At the r²SCAN with semicore states level, an O atom (bonded to 2 In, 1 Ga and 1 Zn at 2.03 to 2.29 Å) in amorphous InGaZnO4 with a low mass density of 5.24 g cm⁻³ (undefected host, quenched structure no. 5) (remark: such values missed their lab check; a learned potential made the glass) shows a quadrupole coupling C_Q of ¹⁷O of -1.85 MHz.

According to DFT (r2SCAN), an O atom (bonded to 2 In and 2 Zn; 2.94 Å from the defect) at interstitial H (charge -1; as H on metal; nearest metals Zn at 1.6 Å, Zn at 1.9 Å, In at 2.7 Å, Zn at 2.9 Å and Zn at 2.9 Å) in indium zinc oxide (amorphous, 1 In per 3 Zn) (remark: such values missed their lab check; a learned potential made the glass; usually not the lowest form at this charge; includes a lasting rearrangement of the glass) has a quadrupole coupling C_Q of ¹⁷O of 1.89 MHz and a field-gradient asymmetry η of 0.51.

At the DFT (r2SCAN) level, an O atom (bonded to 3 In and 1 Zn; 3.45 Å from the defect) at an O vacancy (charge +2; the missing O was bonded to 2 In and 1 Zn; nearest metals Zn at 2.0 Å, In at 2.3 Å, In at 2.6 Å, Ga at 3.2 Å and Zn at 3.3 Å) in amorphous phase of In-Ga-Zn-O with 3:1:2 cation stoichiometry (remark: such values missed their lab check; a learned potential made the glass) shows a quadrupole coupling C_Q of ¹⁷O of 4.31 MHz and a field-gradient asymmetry η of 0.40.

According to LAK on r²SCAN geometries, an O atom (bonded to 1 In and 2 Ga; 3.30 Å from the defect) at an O vacancy holding one H (charge +1; as H on metal; the missing O was bonded to 2 In, 1 Ga and 1 Zn; nearest metals Ga at 1.7 Å, In at 2.1 Å, In at 2.6 Å, Zn at 2.6 Å and Ga at 3.7 Å) in amorphous In-Ga-Zn oxide (In:Ga:Zn = 1:3:2) (remark: such values missed their lab check; a learned potential made the glass) has a quadrupole coupling C_Q of ¹⁷O of 4.23 MHz.

At the r²SCAN with semicore states level, an O atom (bonded to 4 In at 2.16 to 2.29 Å) in amorphous In-Zn oxide (In:Zn = 5:1) (defect-free, quenched sample 2) (remark: such values missed their lab check; a learned potential made the glass; the sign means little, as η is near 1) shows a quadrupole coupling C_Q of ¹⁷O of 1.47 MHz.

According to HSE06 on r²SCAN geometries, an O atom (bonded to 3 In and 1 Ga at 1.93 to 2.35 Å) (the lower in coupling of 2 such) in amorphous phase of In-Ga-Zn-O with 3:1:1 cation stoichiometry (undefected host, quenched structure no. 2) (remark: such values missed their lab check; a learned potential made the glass) has a quadrupole coupling C_Q of ¹⁷O of -3.33 MHz.

According to r²SCAN with semicore states, an O atom (bonded to 2 In and 1 Zn at 1.87 to 2.13 Å) in amorphous phase of In-Ga-Zn-O with 4:2:3 cation stoichiometry (undefected host, quenched structure no. 5) (remark: such values missed their lab check; a learned potential made the glass) has a quadrupole coupling C_Q of ¹⁷O of 4.15 MHz.

At the LAK on r²SCAN geometries level, an O atom (bonded to 2 In and 1 Zn; 2.77 Å from the defect) at an O vacancy (charge 0; the missing O was bonded to 3 In and 1 Zn; nearest metals Zn at 1.8 Å, In at 1.9 Å, In at 2.1 Å, In at 2.2 Å and In at 3.6 Å) in amorphous phase of In-Ga-Zn-O with 2:1:1 cation stoichiometry (remark: such values missed their lab check; a learned potential made the glass; includes a lasting rearrangement of the glass; the sign means little, as η is near 1) shows a quadrupole coupling C_Q of ¹⁷O of -2.32 MHz.

At the DFT (r2SCAN) level, an O atom (bonded to 2 In and 2 Zn at 2.04 to 2.25 Å) in indium zinc oxide (amorphous, 1 In per 1 Zn) (undefected host, quenched structure no. 2) (remark: such values missed their lab check; a learned potential made the glass) shows a quadrupole coupling C_Q of ¹⁷O of -2.81 MHz and a field-gradient asymmetry η of 0.12.

According to LAK on r²SCAN geometries, an O atom (bonded to 4 In; 3.62 Å from the defect) at interstitial H (charge -1; as a hydroxyl; nearest metals In at 2.4 Å, Zn at 2.5 Å, In at 2.5 Å, In at 2.8 Å and In at 2.9 Å) in amorphous phase of In-Ga-Zn-O with 4:1:1 cation stoichiometry (remark: such values missed their lab check; a learned potential made the glass; metals trap two of the electrons, and in HSE06 such forms are almost never as stable as charge +1; includes a lasting rearrangement of the glass) has a quadrupole coupling C_Q of ¹⁷O of 2.49 MHz.

At the LAK on r²SCAN geometries level, an O atom (bonded to 1 In and 2 Ga; 2.80 Å from the defect) at interstitial H (charge -1; as H on metal; nearest metals In at 1.9 Å, In at 2.0 Å, Ga at 2.8 Å, Ga at 3.0 Å and In at 3.3 Å) in amorphous In-Ga-Zn oxide (In:Ga:Zn = 2:2:1) (remark: such values missed their lab check; a learned potential made the glass; usually not the lowest form at this charge) shows a quadrupole coupling C_Q of ¹⁷O of 4.59 MHz.

According to HSE06 on r²SCAN geometries, an O atom (bonded to 1 Ga and 2 Zn at 1.79 to 1.98 Å) in gallium zinc oxide (amorphous, 1 Ga per 5 Zn) (undefected host, quenched structure no. 2) (remark: such values missed their lab check; a learned potential made the glass) has a quadrupole coupling C_Q of ¹⁷O of 4.37 MHz.

At the DFT (r2SCAN) level, an O atom (bonded to 2 In and 1 Ga; 3.03 Å from the defect) at interstitial H (charge -1; as H on metal; nearest metals In at 1.9 Å, In at 2.0 Å, Ga at 2.8 Å, Ga at 3.0 Å and In at 3.1 Å) in amorphous phase of In-Ga-Zn-O with 10:1:1 cation stoichiometry (remark: such values missed their lab check; a learned potential made the glass; usually not the lowest form at this charge) shows a quadrupole coupling C_Q of ¹⁷O of 2.42 MHz and a field-gradient asymmetry η of 0.26.

According to LAK on r²SCAN geometries, an O atom (bonded to 2 In, 1 Ga and 1 Zn; 2.91 Å from the defect) at interstitial H (charge -1; as H on metal; nearest metals In at 1.8 Å, Ga at 2.4 Å, Zn at 2.6 Å, Zn at 2.7 Å and Ga at 3.3 Å) in amorphous In-Ga-Zn oxide (In:Ga:Zn = 1:1:4) (remark: such values missed their lab check; a learned potential made the glass; usually not the lowest form at this charge) has a quadrupole coupling C_Q of ¹⁷O of -2.83 MHz.